| Formula | System | Theory | Remark | Result |
|---|---|---|---|---|
| amorphous gallium-zinc oxide (1:5 Ga:Zn) | Ga atom (neighbours O at 1.84, 1.85 and 1.86 Å; H at 1.62 Å; nearest metal Zn at 3.02 Å; 1.62 Å from the defect) at an O vacancy holding two H (charge +2; as one H on metal and a hydroxyl; the missing O was bonded to 2 Ga and 1 Zn; nearest metals Ga at 1.7 Å, Zn at 2.0 Å, Ga at 2.9 Å, Zn at 3.0 Å and Ga at 3.3 Å) | r2SCAN ΔSCF | not checked against measurements; a learned potential made the glass; without the cell's charged background, about 0.2 eV higher per unit of positive charge | Ga 2p BE shift vs. mean Ga BE of the defect-free film 0.45 eV |
| amorphous gallium-zinc oxide (2:1 Ga:Zn) | Ga atom (neighbours O at 1.82, 1.83, 1.84 and 2.05 Å; nearest metal Ga at 3.01 Å; 2.62 Å from the defect) at an O vacancy (charge +2; the missing O was bonded to 2 Ga and 1 Zn; nearest metals Zn at 1.8 Å, Ga at 2.1 Å, Ga at 2.6 Å, Zn at 3.0 Å and Ga at 3.3 Å) | HSE06 ΔSCF on r2SCAN geometries | not checked against measurements; a learned potential made the glass; without the cell's charged background, about 0.2 eV higher per unit of positive charge | Ga 2p BE shift vs. mean Ga BE of the defect-free film 0.42 eV |
| Al0.25Ga0.75N coherently grown on (0001)-oriented GaN | Ga atom (bonded to 3 N at 1.97 to 2.10 Å and 1 Ga at 2.67 Å; 1.8 Å from the defect's centre; 3.9 Å into the GaN from the interface at the N face (000-1) of GaN) at an N vacancy (charge -1; 3.6 Å into the GaN from the interface at the N face (000-1) of GaN) in a stack | r2SCAN ΔSCF on HSE06 geometries | atoms' shifts narrowly missed their lab check; one small model of the interface; the alloy is an ordered stand-in | Ga 2p core-level shift (CLS) from the mean binding energy inside the GaN in the absence of the defect -0.85 eV |
| amorphous indium-gallium oxide (1:5 In:Ga) | Ga atom (with a share of the trapped electrons; neighbours O at 1.85, 1.91 and 1.92 Å; nearest metal Ga at 2.42 Å; 1.53 Å from the defect) at an O vacancy (charge 0; the missing O was bonded to 3 Ga; nearest metals Ga at 1.5 Å, Ga at 1.6 Å, Ga at 2.3 Å, In at 3.5 Å and Ga at 3.7 Å) | r2SCAN ΔSCF | not checked against measurements; a learned potential made the glass | Ga 2p BE shift vs. mean Ga BE of the defect-free film -0.14 eV |
| amorphous In-Ga-Zn-O (In:Ga:Zn = 3:1:1) | Ga atom (with a share of the trapped electrons; neighbours O at 1.87, 1.94 and 2.11 Å; nearest metal Zn at 2.33 Å; 1.09 Å from the defect) at an O vacancy with one H 3.9 Å away (charge -1; as H on metal; the missing O was bonded to 2 In and 1 Zn; the metals nearest to the vacant site are Ga at 1.1 Å, Zn at 1.8 Å, Zn at 2.0 Å, In at 3.3 Å and Zn at 3.4 Å) | HSE06 ΔSCF on r2SCAN geometries | not checked against measurements; a learned potential made the glass; it may ionize in a larger cell; metals trap two of the electrons, and in HSE06 such forms are almost never as stable as charge +1; without the cell's charged background, about 0.2 eV higher per unit of positive charge | Ga 2p BE shift vs. mean Ga BE of the defect-free film -0.35 eV |
| amorphous indium-gallium oxide (3:1 In:Ga) | Ga atom (neighbours O at 1.82, 1.82, 1.86 and 1.90 Å; nearest metal Ga at 3.17 Å), defect-free, melt-quenched sample 7 | LAK ΔSCF on r2SCAN geometries | not checked against measurements; a learned potential made the glass | Ga 2p BE shift vs. mean Ga BE of the defect-free film -0.39 eV |
| amorphous In-Ga-Zn oxide (In:Ga:Zn = 1:4:1) | Ga atom (neighbours O at 1.86, 1.86, 1.96, 1.97 and 1.99 Å; nearest metal Zn at 2.87 Å; 3.83 Å from the defect) at an O vacancy (charge +2; the missing O was bonded to 2 Ga and 1 Zn; nearest metals Ga at 2.2 Å, Zn at 2.5 Å, Ga at 2.9 Å, Ga at 3.0 Å and Ga at 3.2 Å) | LAK ΔSCF on r2SCAN geometries | not checked against measurements; a learned potential made the glass; includes a lasting rearrangement of the glass; without the cell's charged background, about 0.2 eV higher per unit of positive charge | Ga 2p BE shift vs. mean Ga BE of the defect-free film -0.67 eV |
| Si3N4 on the polar faces of Al0.25Ga0.75N | Ga atom (bonded to 1 H at 1.92 Å and 4 N at 1.96 to 2.02 Å; bonded to the added H; 5.8 Å into the Al0.25Ga0.75N from the interface at the metal face (0001) of Al0.25Ga0.75N) at interstitial H (charge -1; 5.1 Å into the Al0.25Ga0.75N from the interface at the metal face (0001) of Al0.25Ga0.75N) in a stack | HSE06 ΔSCF | atoms' shifts narrowly missed their lab check; one small model of the interface | Ga 2p core-level shift (CLS) from the mean binding energy inside the Al0.25Ga0.75N in the absence of the defect -0.67 eV |
| amorphous gallium-zinc oxide (1:1 Ga:Zn) | Ga atom (with a share of the trapped electrons; neighbours O at 1.86, 1.87 and 1.92 Å; nearest metal Ga at 2.63 Å; 1.62 Å from the defect) at an O vacancy (charge 0; the missing O was bonded to 2 Ga and 1 Zn; nearest metals Ga at 1.5 Å, Ga at 1.6 Å, Zn at 2.3 Å, Zn at 3.3 Å and Ga at 3.6 Å) | r2SCAN ΔSCF | not checked against measurements; a learned potential made the glass | Ga 2p BE shift vs. mean Ga BE of the defect-free film -0.34 eV |
| SiO2 on the polar faces of Al0.25Ga0.75N | Ga atom (bonded to 3 N at 2.01 to 2.03 Å; 0.0 Å from the defect's centre; 0.5 Å into the Al0.25Ga0.75N from the interface at the metal face (0001) of Al0.25Ga0.75N) at a Ga dangling bond (backed by three N) (charge 0; spin moment 1 μB; 0.5 Å into the Al0.25Ga0.75N from the interface at the metal face (0001) of Al0.25Ga0.75N) in a stack | r2SCAN ΔSCF on HSE06 geometries | atoms' shifts narrowly missed their lab check; one small model of the interface; the mean of any spin-split line | XPS binding-energy shift of Ga 2p from the same atom's defect-free value 0.06 eV |
| Al2O3/GaN(0001) interface | Ga atom (bonded to 3 N at 1.91 to 1.93 Å and 1 O at 1.99 Å; 3.9 Å from the defect's centre; 0.9 Å into the GaN from the interface at the Ga face (0001) of GaN) at an O vacancy with added H (charge +3; 2.7 Å into the amorphous Al2O3 from the interface at the Ga face (0001) of GaN) in a stack | HSE06 ΔSCF | atoms' shifts narrowly missed their lab check; one small model of the interface; the glass has partly ordered; includes a wider rearrangement of the stack; atoms move off their sites; the passivant doesn't stay bonded at the defect | Ga 2p core-level shift (CLS) from the mean binding energy inside the GaN in the absence of the defect 1.27 eV |
| SiO2/GaN system (polar GaN orientations) | Ga atom (bonded to 2 O at 1.78 to 2.04 Å and 2 N at 1.91 to 1.92 Å; 2.0 Å from the defect's centre; 0.7 Å into the GaN from the interface at the Ga face (0001) of GaN) at an N vacancy (charge 0; spin moment 1 μB; 1.3 Å into the GaN from the interface at the Ga face (0001) of GaN) in a stack | r2SCAN ΔSCF on HSE06 geometries | atoms' shifts narrowly missed their lab check; one small model of the interface; the mean of any spin-split line; atoms move off their sites | Ga 2p core-level shift (CLS) from the mean binding energy inside the GaN in the absence of the defect 0.18 eV |